Compound & Case & Theory & Result \\
\hline
α-cristobalite SiO$_2$(101) surface with 4.9 single silanols/nm² & etch step (*O)SiF(CH3)2 + HF(g) → *OH + SiF2(CH3)2(g) (HF breaking the last Si-O back bond), supercell cross-section 1.63 nm² & r2SCAN+rVV10 & highest occupied level of the slab (before the step, relative to vacuum) -7.69 eV; lowest unoccupied level of the slab (before the step, relative to vacuum) -1.24 eV; change in the cell's outward dipole (at the transition state, from the surface before the step) -0.24 e Å \\
β-Si$_3$N$_4$(0001) with surface group densities of 6.0 nm⁻² for NH$_2$ and 6.0 nm⁻² for NH & etch step (*N)2(*NH)Si(OCH3) + HCl(g) → (*N)2(*NH)SiCl + CH3OH(g) (HCl replacing OCH3), supercell cross-section 1.50 nm² & r2SCAN+rVV10 & highest occupied level of the slab (before the step, relative to vacuum) -4.30 eV; lowest unoccupied level of the slab (before the step, relative to vacuum) -0.53 eV; highest occupied level of the slab (after the step, with any gaseous product gone, relative to vacuum) -4.51 eV; lowest unoccupied level of the slab (after the step, with any gaseous product gone, relative to vacuum) -0.60 eV \\